Q: What does r2SCAN give for a freestanding nanowire (growth direction [100], diameter 2.1 nm) of AlPt (No. 198) (116-atom Al<sub>58</sub>Pt<sub>58</sub> repeat unit, axial transport at 300 K, atomic-sphere projection) (remark: the k-mesh may miscount a channel)?
A: The share of the ballistic conductance (on the undercoordinated atoms) is 49.0 %.

Q: What does r2SCAN give for a freestanding 0.7-nm-thick (112)-oriented thin film of Al<sub>3</sub>Hf (No. 139) (TiAl3-type structure, 3 atomic layers, 300 K, conduction along [11-1], from projections on atomic spheres)?
A: The share of the ballistic conductance (layer 1 from the top, Al/Hf) is 40.2 % and the share of the ballistic conductance (layer 2 from the top, Al/Hf) is 19.6 %.

Q: What does r2SCAN give for a freestanding 1.24-nm-thick (111)-oriented thin film of Si<sub>2</sub>Ti (No. 70) (a the shortest and c the longest lattice parameter, 20-atomic-layer film, Si-terminated top and bottom by a cut 0.28 Å above the next Si layer, O coverage of 4.4 atoms/nm² as an ordered layer on the top face, temperature 300 K, transport direction [1-10], partitioned by atomic-sphere projection) (remark: partly reconstructed from the ideal cut)?
A: The share of the ballistic conductance (on the adsorbed O) is 1.1 %, the share of the ballistic conductance (layer 1 from the top, Si) is 1.8 %, the share of the ballistic conductance (layer 2 from the top, Si) is 2.0 %, the share of the ballistic conductance (layer 3 from the top, Si) is 2.5 %, the share of the ballistic conductance (layer 4 from the top, Ti) is 13.2 % and the share of the ballistic conductance (layer 5 from the top, Ti) is 10.8 %.

Task: estimate the r2SCAN result for a free-standing 3.96 nm thick (010) film of ZrSi2 (Cmcm) (26 atomic layers, both faces Si-terminated and cut 2.14 Å above the next Zr layer, 300 K, current along [001], by projection on atomic spheres).
Answer: share of the ballistic conductance (layer 7 from the top, Zr) 5.0 %, share of the ballistic conductance (layer 8 from the top, Si) 1.0 %, share of the ballistic conductance (layer 9 from the top, Si) 0.9 %, share of the ballistic conductance (layer 10 from the top, Zr) 5.7 %, share of the ballistic conductance (layer 11 from the top, Si) 2.3 % and share of the ballistic conductance (layer 12 from the top, Zr) 6.0 %